[SCAN+rVV10] BiGaO6S in P312: energy of formation = -1.39 eV per atom
[DFT-r2SCAN] Ce2GaAl4Si in Amm2: energy of formation = -0.47 eV per atom
[DFT-r2SCAN] Au2Ta in Immm: energy of formation = -0.05 eV per atom
[DFT-PBE] CoGe2Sm2 in C2/m: energy of formation = -0.70 eV per atom